Calculated properties

1. MgCd4S2Se3 (space group Imm2, orthorhombic): DFT-r2SCAN calculated smallest direct gap 1.490 eV